La2MgHfO6 in P2_1/c, No. 14 by r²SCAN+U ΔSCF, scaled to measurement → estimated lowest 4f→5d absorption energy of Ce³⁺ 3.99 eV
SrNb8O14 in Pbam, interstitial C by r²SCAN → net cell magnetic moment change ΔM for one added C atom 0.00 Bohr magnetons
fluorite-type PtGa2(110) surface in Fm-3m, No. 225 by RPBE → E_ads of CO (RPBE) -0.67 eV
Cd2Zn2TeSe3(30-1) surface in C2, No. 5 by r²SCAN+rVV10 → ionization potential (IP) 5.76 eV
Sc4GaS6 in Cmcm, No. 63 by r²SCAN+rVV10 → compression modulus 62 GPa
Ag2In2Se3S(110) surface in C2, No. 5 by r²SCAN+rVV10 → specific surface energy 0.50 J/m2
LiLaO2 in P2_1/c, No. 14 by r²SCAN → modulus of rigidity 53 GPa, elastic modulus 136 GPa
ScW(PO4)3 in R-3, No. 148 by r²SCAN → total magnetic moment per atom 0.00 μB per atom
NbW5 in Cmmm, No. 65 by r²SCAN → mass density 17.30 g/cm3, energy above the convex hull of competing phases -4 meV/atom, crystal binding energy relative to isolated atoms 7.76 eV atom⁻¹, DOS at E_F 0.37 per eV per atom
AgCuCdGeSe4 in I-4, interstitial Li by a hydrogen-like model (on r²SCAN's band mass) (remark: a hydrogen-like estimate) → donor CTL below the CB minimum 0.01 eV, deepest defect level measured from the nearest band edge 0.01 eV
Hf3Sn(001) surface in I4/mmm, No. 139 by r²SCAN → specific surface energy 1.68 J/m2
Fe2Ga3 in P-3m1, (10-10) surface by r²SCAN → specific surface energy 1.45 J/m2
Mg2SnSiN4 in I-42m by r²SCAN → mass density 4.33 g/cm3, energy above the convex hull of competing phases 74 meV/atom, crystal binding energy relative to isolated atoms 4.67 eV atom⁻¹
HfTaN2 in Pbcm, interstitial B by r²SCAN → net cell magnetic moment change ΔM for one added B atom 0.00 Bohr magnetons
AgVI3 in R-3, No. 148 by r²SCAN+U+rVV10 → area-normalized exfoliation energy 15.5 meV/Å²
HgTeSe2 in C2/m by r²SCAN+rVV10 → mass density 7.37 g/cm3, energy above the convex hull of competing phases 10 meV/atom, crystal binding energy relative to isolated atoms 2.29 eV atom⁻¹
LaNi2Si in R-3m, (10-14) surface, slab: large by r²SCAN → ΔE_O* (r2SCAN) -2.56 eV
InSb4Te7 in P-3m1, (0001) surface by r²SCAN+rVV10 → specific surface energy 0.17 J/m2
BaSrBiSbO6 in R3, No. 146 by r²SCAN+rVV10 → V/N 15.2 A^3/atom
CaRh3Si2 in Imma, No. 74 by r²SCAN → mass density 7.06 g/cm3, energy above the convex hull of competing phases -18 meV/atom, crystal binding energy relative to isolated atoms 5.61 eV atom⁻¹, DOS at E_F 0.34 per eV per atom
GaAlAsP in R3m, No. 160, Co dopant on an Al site by derived from HSE06, and from the study of a defect (r²SCAN, against HSE06's band edges) → depth of the Co acceptor level from the nearest band edge 0.36 eV
BiGeTe3 in P-31m, No. 162 by HSE06+D3 → V/N 31.3 A^3/atom
TlAgS in Pnma, No. 62 by DD-r²SCANH with spin-orbit coupling → calculated band gap 1.33 eV
SrCuScTe3 in Cmcm, No. 63 by HSE06+D3 → V/N 25.9 A^3/atom
HfNbGaC in P-3m1, (0001) surface by r²SCAN → r²SCAN adsorption energy of CO -3.211 eV
CaAcIn2 in Fm-3m, No. 225 by r²SCAN → total magnetic moment per atom 0.00 μB per atom
Zn16SnGe8Si7N32 in P1, No. 1 by r²SCANh → V/N 10.9 A^3/atom
Sc3Se(031) surface in Pnma, No. 62 by RPBE → E_ad of N using RPBE -3.23 eV
CrP2Se6 in R3 by r²SCAN+rVV10 → interlayer sliding barrier 1.20 meV/Å², interlayer sliding barrier (at the harder gap if there are two) 1.20 meV/Å²
CdAsO2Cl in P2_1/m, No. 11 by r²SCAN → high-frequency dielectric constant ε_∞ (r2SCAN) 4.14
InSbSe in P-3m1, (10-13) surface by r²SCAN+rVV10 (remark: perhaps lowered by a distortion) → specific surface energy 0.53 J/m2
TiNb3C4(201) surface in Cmmm, No. 65 by r²SCAN → specific surface energy 1.63 J/m2